Crystal & Symmetry & System & Method & Remark & Result \\
\hline
Sr$_2$NaAsI$_2$ & P-6m2, No. 187 & - & PBEsol & doubtful & average high-frequency dielectric constant 5.608; orientationally averaged refractive index in the long-wavelength limit 2.368 \\
PbSnO$_2$ & Cmc2$_1$, No. 36 & (001)-plane biaxial strain: +4.5% & rev-vdW-DF2 & - & calculated bandgap energy 1.49 eV \\
ordered Sn$_{0.2}$Si$_{0.8}$ & Cm, No. 8 & (010)-plane biaxial strain: +0.5% & MACE-MPA-0 (machine-learned potential) & - & total energy per atom referenced to zero strain 0.509 meV atom⁻¹; half-trace of the in-plane stress tensor (compression negative) 0.714 GPa \\
ScLuAl2O6 & I-42m & - & LDA & - & E$_{form}$ -3.53 eV atom⁻¹ \\
Ta$_6$BSi$_2$ & P-62m, No. 189 & - & PBE & - & mass per unit volume 13.66 g cm⁻³; average nearest-neighbor distance 2.556 angstrom; unit cell dimension a 6.935 angstrom; unit cell dimension c 3.363 angstrom; average distance from the Ta site to its first coordination shell 2.775 angstrom \\
Ni$_3$Co$_3$Fe$_2$ & P-4m2, No. 115 & -2.4% equibiaxial strain in (001), other strain components zero & PBEsol & - & electronic density of states near the Fermi level (within about 0.2 eV) 0.743 states/eV per atom; electron spin polarization in an energy window around E$_F$ -53.53 %; max. atomic spin moment m$_s$ 2.637 μ_B; total energy per atom referenced to zero strain 22.02 meV atom⁻¹; half-trace of the in-plane stress tensor (compression negative) -13.66 GPa \\
ordered Sc$_{0.75}$In$_{0.25}$N & Cmmm, No. 65 & - & GW (G₀W₀@PBEsol) & - & calculated bandgap energy 1.77 eV \\
HgMgF$_3$ & Pm-3m, No. 221 & - & PBE & - & E$_{form}$ -2.33 eV atom⁻¹ \\
Bi$_2$TiZn & P3m1, No. 156 & (0001)-plane biaxial strain: +2.4% & PET-OMAD-S (machine-learned potential) & - & average volume per atom 27.5 Å³ per atom \\
WHfN$_2$ & P-6m2, No. 187 & under 8 GPa pressure & PBEsol & without LO-TO splitting & highest optical phonon frequency at Γ 629 1/cm \\
hexagonal Y2O2S & P-3m1 & -1% biaxial strain in the (11-20) plane & PBEsol & - & electron band mass 0.65 m₀ \\
TiSi3O8 & P-4m2 & +2% uniaxial strain along [001], other dimensions held & rigid-ion Morse (force field) & - & total energy per atom referenced to zero strain 3.498 meV atom⁻¹; uniaxial stress σ (positive in tension) 3.022 GPa \\